Calculated properties

Formula, Space group, Case, Functional, Remark, Result
Ca-doped wurtzite AlN with 6.25% cation substitution and compensating N vacancies on 2.08% of N sites, -, "no applied stress, one quasirandom Al₄₅Ca₃N₄₇ supercell, single-domain homogeneous reversal by way of the h-BN-type structure", GGA-PBEsol, not checked against measurements, "ferroelectric switching barrier 156.8 meV per formula unit; energy of the switched state relative to the initial state, with the dopant sites unchanged -3.5 meV per formula unit; Ps along c (ΔP/2) 123.3 μC/cm2"
P diffusion along the Σ13 (31-40)[0001] symmetric tilt grain boundary in hcp Ru, -, -, RPBE, the same calculation in r2SCAN missed its lab check, energy of substitutional P above the most favourable P configuration there 0.00 eV; energy of the P–vacancy complex on Ru sites above the most stable P configuration there 1.02 eV; relative stability of the P interstitial/interstitialcy (energy above the lowest-energy P state there) 0.69 eV
aqueous-phase Si–O hydrolysis of the borosilicate glass model SiF₃–OB(OH)₂ with H₃O⁺ as the acid, -, "3 additional explicit H₂O, etchant at 1 mol L⁻¹, associative reaction path", PBE0-D3(BJ)/SMD//B3LYP-D4, "this method missed its lab check; probably too high, as the hydronium must stay beside the bond", "relative Gibbs energy of TS4 (Si-O bond breaking, 25 °C, separated reactants set to zero) 59.8 kJ/mol"
Ge, "Fd3̄m, cubic", "ordered alloy formed by replacing 1 out of every 16 Ge atoms with P, electrically neutral R3m cell of Ge₁₅P, tensile test along [111], fully relaxed apart from the imposed strain", HSE06 on r²SCAN geometries, on a coarse k-mesh that may miss the band edges, "energy gap Eg at the strain where the r2SCAN stress is largest (top of the filled states to bottom of the empty states, vanishing if the solute adds free electrons or holes) 0.00 eV"
Si–N bond cleavage in SiF₃-N(SiH₃)₂ (silicon nitride cluster model) via acid hydrolysis with aqueous H₃O⁺, -, "6 additional explicit H₂O, etchant at 1 mol L⁻¹, associative reaction path", ωB97M-V/SMD//B3LYP-D4, "this method missed its lab check; probably too high, as the hydronium must stay beside the bond; ωB97M-V's Si-N barriers are far below those from measured etch rates", "gas-phase electronic energy component of the Gibbs free energy of activation at 25 °C -14.8 kJ/mol; continuum solvation contribution to ΔG‡ at 25 °C -9.0 kJ/mol; zero-point energy contribution to the Gibbs free energy of activation at 25 °C 7.5 kJ/mol; thermal contribution to the activation enthalpy (excluding zero-point energy) at 25 °C 0.0 kJ/mol; entropic component of the activation free energy (−TΔS, 25 °C) 54.3 kJ/mol"
bixbyite Y₂O₃, -, "vacant Y site (Va_Y), Y site, CN = 6 (O), d_avg = 2.28 Å, M = 2 μB (q = +1), 1 μB (q = 0)", HSE, such values missed their lab check, emission linewidth at 0 K for electron capture by the +1 charge state 0.56 eV
HfC, "Fm3̄m, cubic", "(111)[112̄] shear loading, all other σij = 0", GGA-PBEsol, -, true shear stress τ at γ = 1.4% 2.85 GPa; true shear stress τ at γ = 3.5% 7.20 GPa; true shear stress τ at γ = 7% 14.5 GPa; true shear stress τ at γ = 10.5% 21.6 GPa; true shear stress τ at γ = 14% 28.4 GPa; true shear stress τ at γ = 17.5% 34.7 GPa
CH₃CHOH on (111)-oriented iridium with a preadsorbed MeCp density of 1.9 × 10¹⁴ cm⁻², -, supercell area of 1.61 nm², RPBE//rev-vdW-DF2, the same calculation in rev-vdW-DF2 missed its lab check on clean surfaces, "formation energy referenced to gas-phase CH₄, H₂O and H₂ 2.63 eV"
the reaction TaF* → Ta* + F* on Al-terminated Al3Ta(110) precovered with 9.3 C per nm², -, 1.4 nm² cell, harmonic transition-state theory on r²SCAN+rVV10//rev-vdW-DF2, "the same calculation in rev-vdW-DF2 missed its lab check on clean surfaces' barriers; the surface itself rearranges; the layer rearranges into a lower form than its reference; an adsorbed state may be short-lived; the layer has a lower arrangement that the search missed; the barrier may be too high, as the path starts above the reactants' lowest state; the saddle has no imaginary mode on a rigid slab; counts from the reactant's rearranged layer; the top may be too high, as its layer is in a higher form than the reactant's; the search may have missed a lower arrangement of the layer; may include a further rebuilding of the surface; the barrier may be too low, as DFT didn't follow the whole path", "200 °C forward rate constant, log10(k/s⁻¹) -6.8; 300 °C forward rate constant, log10(k/s⁻¹) -3.5; 400 °C forward rate constant, log10(k/s⁻¹) -1.1"
the reaction Me-amd* → CH3CNCH3* + CH3N* on Co/Si-terminated CoSi2(110), -, "Me-amd: N,N'-dimethylacetamidinate", optB88-vdW//rev-vdW-DF2, the same calculation in rev-vdW-DF2 missed its lab check, "ETS − EIS, with the adsorbed reactant as initial state 0.75 eV"
P42/nmc-phase ZrO₂(100) slab between two N-terminated TiN(111) contacts held at the same potential, -, "8 cation planes thick, clamped to the polar phase's lattice, pseudocubic indices, fourfold axis in the plane along the polar phase's long axis, rock-salt TiN strained to fit the film, abrupt single-domain model, planes counted from an interface, mean of both sides", r²SCAN+rVV10, not checked against measurements; an electrode reconstructed, PDOS of cation plane 1 at the Fermi level 0.0089 per eV per cation; PDOS of cation plane 2 at the Fermi level 7.95e-05 per eV per cation; PDOS of cation plane 3 at the Fermi level 5.3e-06 per eV per cation; PDOS of cation plane 4 at the Fermi level 5e-07 per eV per cation
periclase (MgO), -, "vacancy-assisted diffusion of substitutional Cd on Mg sites, path: the lowest for long-range travel, charge -2", HSE, not checked against measurements, "activation barrier for hopping 2.05 eV; pressure derivative of the migration barrier, dE_m/dP 5.5 Å^3; rate of change of the diffusion barrier with equibiaxial tensile strain in the (001) plane, lowest value over orientations -126 meV/%; strain derivative of the migration barrier for biaxial strain in the (001) plane (tensile positive), maximum over orientations -54 meV/%; minimum strain derivative of the migration barrier over orientations, uniaxial stress along [110] (tensile strain positive) -146 meV/%; maximum strain derivative of the migration barrier over orientations, uniaxial stress along [110] (tensile strain positive) 26 meV/%"
InGaZnO₄, "P2/m, monoclinic", "complex of a Zn-on-Ga antisite and W at the In position (Zn_Ga–W_In), Ga and Zn ordered in rows, charge +1, spin 1/2, on the In site with 6 O at a mean 2.19 Å, about C1 symmetry, nucleus: O with 1 W at 1.99 Å, 1 Zn at 2.07 Å and 2 In at 2.23 Å, 1.99 Å from the atom with the most spin", r²SCAN on HSE06 geometries, -, electric quadrupole interaction constant eQV_zz/h of O-17 1.14 MHz; Voronoi atomic spin population ρ 0.045 electrons
HfZrO₄, "Cmmm, orthorhombic", Zn interstitial defect (Znᵢ), DD-RSH-CAM, a lower state may be missing; a charge may not be stable; this method missed its lab check, (2+/+) thermodynamic transition level below the conduction band edge 0.71 eV; donor ionization energy (+/0) 0.51 eV
amorphous indium-gallium oxide (1:2 In:Ga), -, "O atom (bonded to 2 In and 1 Ga; 3.89 Å from the defect) at an O vacancy with two H 3.5 and 4.1 Å away (charge 0; as two H on metals; the missing O was bonded to 1 In and 2 Ga; the metals nearest to the vacant site are Ga at 2.0 Å, In at 2.0 Å, Ga at 2.3 Å, In at 3.0 Å and In at 3.5 Å)", LAK on r²SCAN geometries, such values missed their lab check; a learned potential made the glass, ¹⁷O C_Q 5.32 MHz
SiH₂OC(CH₃)(CHC(CH₃)(O))* → SiHOC(CH₃)(CHC(CH₃)(O))* + H* on Pt(111), -, -, harmonic transition-state theory on optB88-vdW//rev-vdW-DF2, the same calculation in rev-vdW-DF2 missed its lab check on barriers; the saddle is mainly another motion than the bond's breaking, "200 °C forward rate constant, log10(k/s⁻¹) 11.7; 300 °C forward rate constant, log10(k/s⁻¹) 11.9; 400 °C forward rate constant, log10(k/s⁻¹) 12.1; log10 of the reverse rate coefficient in s⁻¹ per surface site at 300 °C, for unit coverages of the reacting species 3.2"
wurtzite GaN, P63mc, "Al on Ga's site next to Mn on Ga's site, charge +1, spin 3/2, about C1 symmetry, nucleus: Mn with 4 N at 1.87 to 1.93 Å, part of the defect and with the most spin", HSE, -, Voronoi atomic spin population ρ 3.124 electrons; local s-channel spin population (PAW-sphere projection) 0.022 electrons; p-projected spin magnetization within the atom's PAW sphere 0.024 electrons; d contribution to the site's PAW-sphere spin magnetisation 3.026 electrons
ferroelectric LiTaO3, R3c, Fe on Li's site, r²SCAN, -, "shortest Fe–O bond length, q = 0 2.06 angstrom; off-center distance of the Fe dopant, charge state 0 0.30 angstrom; shortest Fe–O bond length, q = -1 2.15 angstrom; off-center distance of the Fe dopant, charge state -1 0.38 angstrom"
"Si-O bond breaking in Si(OH)₃-OSi(CH₃)₃ by water attack aided by H₃PO₄ in water, as a cluster model of a silylated oxide or low-k film", -, "3 additional explicit H₂O, etchant at 1 mol L⁻¹, associative reaction path", ωB97M-V/C-PCM//B3LYP-D4, this method missed its lab check; the change with temperature is unreliable, log10(k_Eyring/s⁻¹) per bond at 80 °C with 1 mol/L etchant -3.1; log10(k_Eyring/s⁻¹) per bond at 160 °C with 1 mol/L etchant -2.3
bare Si(001)-2×1 surface, -, "reaction GeH3CH3(g) → GeH2CH3* + H* (dissociative adsorption) at facing atoms of two dimer rows (bare Si and bare Si), 2.36 nm² supercell", transition-state theory on rev-vdW-DF2//r²SCAN+rVV10, "r2SCAN+rVV10 missed its lab check on barriers; a state with two lone dangling bonds may have a lower, spin-polarized form; the saddle may be that of another motion", "log10[k(1000 °C)/s⁻¹], starting from the adsorbed state 11.7"
bare Ni(111), -, "ordered monolayer of the phosphonic acid C11H23O3P (R-PO(OH)2 → RPO3H* + ½ H2, R = undec-10-enyl)", optB88-vdW on rev-vdW-DF2 geometries, "not checked against measurements; a small difference, which magnifies errors", differential reaction energy per molecule from 3.21 to 3.85 molecules/nm² (negative = favorable) -2.5 eV; differential reaction energy per molecule from 3.85 to 4.81 molecules/nm² (negative = favorable) -3.1 eV
the reaction Cu(hfac)2* → Cu(CF3C(O)CC(CF3)O)(hfac)* + H* on Al/Cu-terminated θ-CuAl2(101), -, hfac: hexafluoroacetylacetonate, optB88-vdW//rev-vdW-DF2, "the same calculation in rev-vdW-DF2 missed its lab check; a bond is so stretched that an adsorbate may be little more than its pieces; the surface itself rearranges; the barrier may be far too high, as the path may not begin at the reactant's lowest pose; it probably has a faster way to split", "ETS − EIS, with the adsorbed reactant as initial state 1.54 eV"
adsorbate-free (1̄11) face of monoclinic-phase HfO₂, -, "band of the rock of CH3 bonded to N (mixed with the antisymmetric N-C stretch of CH3 bonded to N; the lower in wavenumber of 2 such; 3 modes per cell) at the reacting site after the step SiMe3(NMe2) → SiMe3* + NMe2*, 1.3 nm² surface cell", r²SCAN+rVV10, such values missed their lab check in r2SCAN+rVV10; the product may have lower forms, harmonic wavenumber of the lowest mode in the band 1117 cm-1; harmonic wave number of the uppermost mode in the band 1141 cm-1
interstitial H in the GeO₂/Ge(110) interface region, -, "5.6 Å inside a-GeO₂ from interface 2, O coordination number 1 (q = +1) and 1 (q = -1)", HSE, "one site in one model; its rebonding leaves an atom further out short of a bond; the H stays a proton, with its electrons on the stack's own atoms", "integrated spin density in charge state -1 0.00 Bohr magnetons; nearest-neighbour distance of the H atom (H–O), q = -1 0.969 angstrom; IAO-based partial atomic charge on H at total charge -1 0.39 e"
alpha-Al₂O₃, "R3̄c, rhombohedral", "complex of a vacant Al site and Hf at the Al position (Va_Al–Hf_Al), charge 0, spin 1, about C1 symmetry, nucleus: O with 4 Al at 1.85 to 2.10 Å, 5.55 Å from the atom with the most spin", r²SCAN on HSE06 geometries, -, electric quadrupole interaction constant eQV_zz/h of O-17 3.43 MHz; Voronoi atomic spin population ρ 0.149 electrons
transfer of one CH₃CH(CH₂)CH₃ group from adsorbed Al(CH₃CH(CH₂)CH₃)2(acac) to the Al/Ru-terminated RuAl(110) surface to leave adsorbed Al(CH₃CH(CH₂)CH₃)(acac), -, acac: acetylacetonate, RPBE//rev-vdW-DF2, this method puts whole depositions too far uphill, "reaction energy relative to isolated adsorbed species, without coadsorbate interactions -0.51 eV"
amorphous ZrSiO4, -, "reaction Zr-O + NH3 → Zr-NH2 + H-O of one molecule with one Zr-O bond, at one 1.99 Å bond picked as typical, with the attacked Zr bonded to 6 O, and the leaving O to 3 Zr at angles of 107° and 119° to the bond", PBE0-D3(BJ) on r²SCAN+rVV10 geometries, a learned potential made the glass, theoretical E_LUMO − E_HOMO at Γ for the starting cell without the molecule 6.26 eV; theoretical reactant-state energy gap of the cell at the Gamma point (molecule alongside) 5.86 eV
tetragonal PbTiO₃, "P4mm, tetragonal", "P at the O position (P_O), Wyckoff 2c, CN = 2 (Ti), d_avg = 1.97 Å", r²SCAN with HSE06 band edges, an unsure finite-size correction; a charge may not be stable; the host's gap is unsure; this method missed its lab check, (7+/6+) thermodynamic transition level above the valence band edge 1.29 eV; (7+/6+) thermodynamic transition level below the conduction band edge 1.77 eV; (6+/5+) thermodynamic transition level above the valence band edge 1.52 eV; (6+/5+) thermodynamic transition level below the conduction band edge 1.54 eV
Al₂Lu, "Fd3̄m, cubic", complex of a vacant Lu site and a C interstitial defect (Va_Lu–Cᵢ), LAK + defect scattering theory, not checked against measurements; a host atom left its site as it relaxed, dilute-limit defect resistivity per at.% 55.0 μΩ cm per at.%
"hydroxylated anatase TiO2(001), with 4.7 terminal OH per nm²", -, "C atom (in C2H8NOTi; bonded to 3 H and N; one of 2 alike) of the adsorbed product of the step (O)2Ti(NMe2)2* + H2O → (O)2Ti(NMe2)(OH)* + HNMe2 (earlier: Ti(NMe2)4 binds at O-H and loses NMe2 as HNMe2, then the grafted group loses NMe2 as HNMe2 to another O-H), coverage 0.78 per nm²", PBEsol ΔSCF on r²SCAN+rVV10 geometries, "its lab check passed, but had no case like this; the real surface's full reconstruction is left out; one NMe2 had taken a further hydrogen beforehand, which the equation doesn't show; the product may have lower forms", "C 1s BE (vs. E_vac of the adsorbate-free surface, one-point calibration to experiment) 292.03 eV"
bare Rh(111) substrate, -, "ordered monolayer of the phosphonic acid C6H7O3P (R-PO(OH)2 → RPO3H* + ½ H2, R = phenyl), grafting density 4.02 molecules/nm², 2 per simulation cell", rev-vdW-DF2, not checked against measurements, "ΔE_rxn per molecule (vs uncoated surface + gas, negative if favourable) -1.86 eV; SAM formation energy per area vs the unfunctionalized surface and gas-phase precursor (favorable when negative) -7.5 eV/nm²; work function of the unfunctionalized surface 5.45 eV"
"InN(0001)-2×2, N adatom structure, H-covered", -, "reaction Al(CH3)3(g) + H* → Al(CH3)2* + CH4(g) (exchange with a surface group; the molecule's C atom bonds to the surface group's H atom, and the rest of the molecule stays on the surface) at a surface N adatom, 1.30 nm² supercell", r²SCAN+rVV10, not checked against measurements, "adsorption energy before reaction (negative if bound) -1.97 eV; reaction energy ΔE, separated reactants → separated products -1.31 eV; reaction energy to the adsorbed product state, referenced to the separated reactants, before desorption -1.56 eV; energy of desorption of the gaseous product 0.25 eV"